Compound	Symmetry	System	Theory	Remark	Result
6-layer MoS₂ film with AbA CaC AbA CaC AbA BcB layer stacking	-	stacking sequence read from the bottom up, capital letters denote anions	LDA	not checked against measurements	lattice constant (fixed at the monolayer value) 3.120 angstrom; electrostatic potential difference (vacuum above minus vacuum below) -83.3 mV; out-of-plane dipole moment per unit area P_2D (positive upward) -0.738 pC/m
orthorhombic IrSi	#62	Mg diffusion by exchange with a vacancy, substitutional on the Si site, paired with a Si vacancy, b < a < c setting	r²SCAN	not checked against measurements	Eb(solute–vacancy), with Eb > 0 for attraction 0.33 eV
the reaction Ru(CH2CHCHCH2)(PhEt)* → Ru(CH2CHCHCH)(PhEt)* + H* on Ru(10-15) precovered with 11.8 H per nm²	-	1.69 nm² cell, PhEt: ethylbenzene	rev-vdW-DF2	this method missed its lab check on clean surfaces' barriers; the barrier may be too low, as DFT didn't follow the whole path; it binds differently on the clean surface	ΔETS relative to the clean surface (gas-phase reference for both) 1.44 eV
the aqueous cleavage of the Si-Si bond of SiH(OSiH3)(SiH3)-SiH3 (a cluster model of silicon's native oxide) by HF2⁻	-	3 further explicit waters, etchant at 1 mol/L, associative path	ωB97M-V/C-PCM//B3LYP-D4	this method missed its lab check; the change with temperature is unreliable	log₁₀(k_TST/s⁻¹) per bond (80 °C, [etchant] = 1 M) 1.1
Si2N2O	-	recoiling N atom, sinoite structure, axes c < b < a, bonded to 3 Si, 200-atom cell at 0 K, kicked about 3° off [010], 26° from pointing at a bonded neighbour, on a line that passes 0.6 Å from the N atom 2.8 Å ahead, one trajectory after a recoil of 27.1 eV	r²SCAN molecular dynamics	-	PKA displacement magnitude Δr(t = 292.87 fs) 1.53 angstrom
atomic F adsorbed on Al/Cu-terminated η2-CuAl(001) (axes b < c < a)	-	-	r²SCAN+rVV10//rev-vdW-DF2	the same calculation in rev-vdW-DF2 missed its lab check	surface binding energy of the adsorbate, Eb (negative if bound) -5.66 eV; ΔE_form (ref. HF(g) and H₂(g)) -1.99 eV
bare Co(0001)	-	reaction InMe3 → InMe2* + Me* (dissociative adsorption), 0.84 nm² cell	rev-vdW-DF2//r²SCAN+rVV10	not checked against measurements	reaction energy ΔE, separated reactants → product -2.14 eV; reaction energy ΔE, separated reactants → product, at the most favorable site found -2.22 eV
first transition state in the aqueous cleavage of the B-O bond of B(OH)2-OSi(OH)3 (a cluster model of borosilicate glass) by HF	-	4 further explicit waters, etchant at 1 mol/L, associative path; at this point: B-F forms	ωB97M-V/SMD//B3LYP-D4	-	B(central)–O(leaving) Wiberg index 0.88; central B atomic charge (IAO) 0.93 e; charge of the departing O atom in the intrinsic atomic orbital basis -0.89 e; Wiberg bond index of the forming B–F bond 0.27
surface reaction Al(CH₃)₂_ads → Al(CH₃)_ads + CH₃_ads over Pt(111)	-	-	harmonic transition-state theory on optB88-vdW//rev-vdW-DF2	the same calculation in rev-vdW-DF2 missed its lab check on barriers; no saddle, as the path falls straight to the products; a reactant or product has no intact minimum	base-10 logarithm of the per-site reverse rate constant in s⁻¹ at 300 °C and unit coverages 8.1
Rh substituting for one Ni atom at a depth of 1.4 Å in Al-terminated NiAl(100)	-	-	BEEF-vdW on rescaled rev-vdW-DF2 geometries	the same calculation in rev-vdW-DF2 missed its lab check on pure metals	segregation energy ΔE_seg referenced to a like site 4.3 Å beneath the surface (negative values favour this site) -0.08 eV
Zr diffusion along the coincidence interface between Ru (0001) and the Ti-terminated (111) face of TiN	-	domain-matched at 16:13 surface unit cells, 13.9° twist, TiN carrying strains of 0.3% and 0.3%	RPBE	the same calculation in r2SCAN missed its lab check; an idealized interface	relative energy of substitutional Zr, referenced to the most stable Zr state there 0.00 eV; energy of the Zr–vacancy pair on the Ru lattice sites above the Zr ground-state configuration there 1.20 eV
amorphous-phase Ga₂O₃	-	O atom (bonded to 3 Ga; 2.97 Å from the defect) at an O vacancy holding one H (charge +1; as H on metal; the missing O was bonded to 3 Ga; nearest metals Ga at 1.7 Å, Ga at 1.9 Å, Ga at 2.8 Å, Ga at 2.9 Å and Ga at 3.2 Å)	HSE06 on r²SCAN geometries	such values missed their lab check; a learned potential made the glass	¹⁷O quadrupole coupling C_Q (eQV_zz/h) 6.43 MHz